{"compound": "alpha-quartz SiO2", "space_group": "P3221", "system": "C on O's site next to C on O's site, charge -1, spin 1/2, about C1 symmetry, nucleus: O with 2 Si at 1.59 to 1.63 Å, 3.66 Å from the atom with the most spin", "method": "HSE06", "principal ¹⁷O hyperfine value (smallest in size) [MHz]": -21.8, "principal ¹⁷O hyperfine value (middle in size) [MHz]": -22.0, "principal ¹⁷O hyperfine value (largest in size) [MHz]": -26.9, "core-polarization part of the isotropic ¹⁷O hyperfine coupling [MHz]": 0.74}